Formula & Space group & Case & Method & Remark & Result \\
\hline
SrPdSb & P-6m2 & +1% uniaxial strain along [1-100] & PET-OMAD-S (machine-learned potential) & - & total energy per atom referenced to zero strain 0.472 meV atom⁻¹; uniaxial stress (tension positive) 0.564 GPa \\
α-Sr2VO4 & - & +2.4% biaxial strain in the (100) plane & MACE-MPA-0 (machine-learned potential) & - & total energy per atom referenced to zero strain 8.618 meV atom⁻¹; average in-plane stress (σ_xx + σ_yy)/2 (tensile > 0) 4.157 GPa \\
FePd & I41/amd & +1% biaxial strain in the (001) plane, other dimensions held & MEAM (force field) & - & total energy per atom referenced to zero strain 2.729 meV atom⁻¹; average in-plane stress (σ_xx + σ_yy)/2 (tensile > 0) 3.145 GPa \\
TiSn2Se6 & C2/m & -1.2% uniaxial strain along [010] & r2SCAN+D3(BJ) & - & total energy per atom referenced to zero strain 1.252 meV atom⁻¹; uniaxial stress (tension positive) -1.258 GPa \\
Al6P2AsSb3 & P3m1 & -3% biaxial strain in the (11-20) plane & vdW-DF3-opt2 & - & total energy per atom referenced to zero strain 18.16 meV atom⁻¹; average in-plane stress (σ_xx + σ_yy)/2 (tensile > 0) -3.719 GPa \\
InGaNAs & R3m & -2% biaxial strain in the (0001) plane & HSE & doubtful & total energy per atom referenced to zero strain 8.256 meV atom⁻¹ \\
Ba2ReH7 & Cm & +0.8% biaxial strain in the (001) plane & vdW-DF3-opt2 & - & total energy per atom referenced to zero strain 0.384 meV atom⁻¹; average in-plane stress (σ_xx + σ_yy)/2 (tensile > 0) 0.605 GPa \\
LaInF6 & Fm-3m & +1% biaxial strain in the (001) plane & r²SCAN & - & total energy per atom referenced to zero strain 2.657 meV atom⁻¹; average in-plane stress (σ_xx + σ_yy)/2 (tensile > 0) 1.934 GPa \\
K2AgSbO4 & I-4 & -2% biaxial strain in the (001) plane & r2SCAN+SOC & - & total energy per atom referenced to zero strain 2.914 meV atom⁻¹; average in-plane stress (σ_xx + σ_yy)/2 (tensile > 0) -1.128 GPa \\
InGaAl2P4 & P-42m & +2.4% uniaxial strain along [001], other dimensions held & TM & - & total energy per atom referenced to zero strain 4.233 meV atom⁻¹; uniaxial stress (tension positive) 2.805 GPa \\
Ga2InAsSb2 & Imm2 & +3% uniaxial strain along [001] & N12 & - & total energy per atom referenced to zero strain 4.425 meV atom⁻¹; uniaxial stress (tension positive) 1.764 GPa \\
InAl2P2As & I-4m2 & -4.5% biaxial strain in the (110) plane, other dimensions held & r2SCAN+D4 & - & total energy per atom referenced to zero strain 56.89 meV atom⁻¹; average in-plane stress (σ_xx + σ_yy)/2 (tensile > 0) -9.763 GPa \\
ScInS2 & P63/mmc & -1.5% biaxial strain in the (0001) plane & N12 & - & total energy per atom referenced to zero strain 3.782 meV atom⁻¹; average in-plane stress (σ_xx + σ_yy)/2 (tensile > 0) -1.714 GPa \\
NaMnCl3 & R-3 & +3% biaxial strain in the (11-20) plane, other dimensions held & SevenNet-l3i5 (machine-learned potential) & - & total energy per atom referenced to zero strain 7.422 meV atom⁻¹; average in-plane stress (σ_xx + σ_yy)/2 (tensile > 0) 1.516 GPa \\
YScN2 & Pmmn & -0.75% biaxial strain in the (001) plane & N12 & - & total energy per atom referenced to zero strain 2.014 meV atom⁻¹; average in-plane stress (σ_xx + σ_yy)/2 (tensile > 0) -3.186 GPa \\
tetragonal LaVO4 & I41/amd & +2% uniaxial strain along [001] & PET-OMAD-S+D3(BJ) (machine-learned potential) & - & total energy per atom referenced to zero strain 3.775 meV atom⁻¹; uniaxial stress (tension positive) 3.956 GPa \\
AgGaO2 & I-42d & -2.4% uniaxial strain along [110] & SevenNet-0 (machine-learned potential) & - & total energy per atom referenced to zero strain 1.828 meV atom⁻¹; uniaxial stress (tension positive) -1.720 GPa \\
LiSmS2 & R-3m & +2.25% shear strain between [0001] and [11-20] & SevenNet-0 (machine-learned potential) & - & total energy per atom referenced to zero strain 0.387 meV atom⁻¹; shear stress component 0.265 GPa \\
Sc3BiSeTe5 & Cm & +2% biaxial strain in the (100) plane & vdW-DF2 & - & total energy per atom referenced to zero strain 5.557 meV atom⁻¹; average in-plane stress (σ_xx + σ_yy)/2 (tensile > 0) 1.319 GPa \\
Föppl-structure LiO & - & +0.8% biaxial strain in the (10-10) plane & r²SCAN & - & total energy per atom referenced to zero strain 0.292 meV atom⁻¹; average in-plane stress (σ_xx + σ_yy)/2 (tensile > 0) 1.494 GPa \\
MgBi4O8 & P-1 & +2% biaxial strain in the (001) plane & r²SCAN & - & total energy per atom referenced to zero strain 6.110 meV atom⁻¹; average in-plane stress (σ_xx + σ_yy)/2 (tensile > 0) 3.099 GPa \\
Ni2Cu2Al & I4/mmm & +2% biaxial strain in the (001) plane, other dimensions held & PET-OMat-S (machine-learned potential) & - & total energy per atom referenced to zero strain 8.907 meV atom⁻¹; average in-plane stress (σ_xx + σ_yy)/2 (tensile > 0) 5.840 GPa \\
ScInS3 & P21/m & -0.75% uniaxial strain along [010] & rVV10 & - & total energy per atom referenced to zero strain 0.342 meV atom⁻¹; uniaxial stress (tension positive) -0.584 GPa \\
AlSiS & R-3m & +0.75% biaxial strain in the (0001) plane & r2SCAN+rVV10 & - & total energy per atom referenced to zero strain 1.182 meV atom⁻¹; average in-plane stress (σ_xx + σ_yy)/2 (tensile > 0) 1.202 GPa \\